Calculated properties

Crystal & Space group & Functional & Remark & net magnetization [μB/atom] \\
\hline
Ga16 Rh7 Ti6 & Fm-3m & r2SCAN meta-GGA & - & 0.0 \\
Al3 Y5 & P63/mcm & r2SCAN meta-GGA & the magnetic order is undecided & 0.1 \\
KSrAg2Te4 & I4mm & HSE06 hybrid DFT & - & 0.0 \\
ecandrewsite (ZnTiO3) & - & PBE0 & - & 0.0 \\
O3 P1 Rb1 & Pnma & HSE06+D3 & - & 0.0 \\
In1 Sb1 Te2 & R3m & r²SCAN+rVV10 & - & 0.0 \\
Ca1 Ce1 O8 V2 & I-4m2 & r²SCAN+rVV10 & - & 0.0 \\
Ga1 Y1 & Cmcm & r2SCAN meta-GGA & - & 0.1 \\
Ag5 Cd5 Sr2 & Pmmm & r2SCAN meta-GGA & - & 0.0 \\
Sc2 Si1 Te1 & I41/amd & r2SCAN meta-GGA & - & 0.0 \\
O6 P2 Sr1 & P21/c & r²SCAN0 & - & 0.0 \\
Fe16 Si7 Zr6 & I4/mmm & r2SCAN meta-GGA & - & 0.0 \\